When MnP-type NiSi(010) with one adsorbed C atom per cell (114 Å² surface cell) is calculated with r2SCAN meta-GGA, the d_Ni-C (mean, added atom–substrate bonds) is 2.06 Å and the d_Si-C (mean, added atom–substrate bonds) is 1.81 Å.